Computed values

When solid Zn(C8H14NO)2 (C8H14NO has SMILES CCCN=C(C)C=C(C)[O-]) (molecular crystal, space group C2, 2 formula units per primitive cell) is calculated with r²SCAN-D4//rev-vdW-DF2 (remark: the same calculation in rev-vdW-DF2 missed its lab check on differences between like compounds), the sublimation enthalpy at 298 K is 129.3 kJ/mol.
When solid Ga(C5H7O3)3 (C5H7O3 has SMILES COC(=O)C=C(C)[O-]) (molecular crystal, sp. gr. P-1, Z(primitive) = 2, assumed isotypic with the Al analogue) is calculated with r²SCAN+rVV10//rev-vdW-DF2 (remark: the same calculation in rev-vdW-DF2 missed its lab check on differences between like compounds), the sublimation enthalpy at 298 K is 146.3 kJ/mol.
We ran rev-vdW-DF2 on solid Pd(C8H5F3NO)2 (C8H5F3NO has SMILES [O-]C(=Cc1ccccn1)C(F)(F)F) (molecular solid, P-1, 2 f.u. per primitive cell) (remark: this method missed its lab check on differences between like compounds; this functional's sublimation energies depend on the pseudopotentials) and found that its sublimation enthalpy at 298 K is 143.5 kJ/mol.